Computed values

At the r²SCAN+rVV10 level, Gd-doped antipolar orthorhombic Pbca Hf₀.₅Zr₀.₅O₂ with 6.25% Gd on the cation sites and 1.56% charge-compensating O vacancies on the O sites (in-plane cell vectors of the polar phase's (001) plane scaled by 0% biaxial strain, own orientation of lowest energy, one special quasi-random Hf₁₅Zr₁₅Gd₂O₆₃ cell) shows a Bader charge of Gd (average) of 2.20 e, a Bader charge of Hf (average) of 2.73 e, a Bader charge of Zr (average) of 2.69 e and a Bader charge of O (average) of -1.36 e. At the r²SCAN+rVV10 level, Gd-doped polar orthorhombic HfO₂ (Pca2₁) with Gd on 12.5% of cation sites and charge-compensating vacancies on 3.12% of O sites ((111) epitaxial film, -2% biaxial strain, alloy modeled by one Hf₂₈Gd₄O₆₂ SQS) shows a Bader charge of Gd (average) of 2.20 e, a Bader charge of Hf (average) of 2.72 e and a Bader charge of O (average) of -1.37 e. According to r²SCAN+rVV10, Gd-substituted m-phase ZrO₂ (P21/c) with a Gd cation fraction of 6.25% and a compensating O-vacancy fraction of 1.56% (in-plane cell vectors of the polar phase's (111) plane scaled by +1% biaxial strain, own orientation of lowest energy, one special quasi-random Zr₃₀Gd₂O₆₃ cell) has a Bader charge of Gd (average) of 2.19 e, a Bader charge of Zr (average) of 2.67 e and a Bader charge of O (average) of -1.34 e. At the r²SCAN+rVV10 level, tetragonal (P42/nmc) Hf₀.₅Zr₀.₅O₂:Gd with Gd at a cation-site fraction of 12.5% and compensating V_O at an O-site fraction of 3.12% (in-plane cell vectors of the polar phase's (111) plane scaled by +2% biaxial strain, own orientation of lowest energy, one special quasi-random Hf₁₄Zr₁₄Gd₄O₆₂ cell) (remark: the tetragonal cell is distorted, and is tetragonal only on average) shows a Bader charge of Gd (average) of 2.22 e, a Bader charge of Hf (average) of 2.72 e, a Bader charge of Zr (average) of 2.69 e and a Bader charge of O (average) of -1.37 e. At the r²SCAN+rVV10 level, tetragonal (P42/nmc) HfO2 with Gd on 6.25% of the cation sites and compensating vacancies on 1.56% of the O sites (clamped to the polar phase's (001) plane at 0% biaxial strain, in its own lowest orientation, one quasi-random Hf30Gd2O63 cell) (remark: the tetragonal cell is distorted, and is tetragonal only on average) shows a Bader charge of Gd (average) of 2.22 e, a Bader charge of Hf (average) of 2.73 e and a Bader charge of O (average) of -1.37 e. According to r²SCAN+rVV10, Gd-doped antipolar orthorhombic Pbca HfO₂ with 12.5% Gd on the cation sites and 3.12% charge-compensating O vacancies on the O sites (relaxed lattice parameters and positions (zero stress), one Hf₂₈Gd₄O₆₂ SQS, no configurational averaging) has a Bader charge of Gd (average) of 2.21 e, a Bader charge of Hf (average) of 2.72 e and a Bader charge of O (average) of -1.37 e. At the r²SCAN+rVV10 level, tetragonal (P42/nmc) Hf0.5Zr0.5O2 with Gd on 3.12% of the cation sites, Ga on 3.12% of the cation sites and compensating vacancies on 1.56% of the O sites (stress-free, one quasi-random Hf15Zr15GdGaO63 cell) shows a Bader charge of Gd (average) of 2.22 e, a Bader charge of Hf (average) of 2.73 e, a Bader charge of Zr (average) of 2.69 e, a Bader charge of Ga (average) of 2.00 e and a Bader charge of O (average) of -1.36 e. According to r²SCAN+rVV10, gadolinium–scandium co-doped tetragonal ZrO₂ (P42/nmc), on 3.12% and 3.12% of cation sites respectively, with 1.56% of O sites vacant as compensation (relaxed lattice parameters and positions (zero stress), one Zr₃₀GdScO₆₃ SQS, no configurational averaging) has a Bader charge of Gd (average) of 2.22 e, a Bader charge of Zr (average) of 2.69 e, a Bader charge of Sc (average) of 2.12 e and a Bader charge of O (average) of -1.35 e.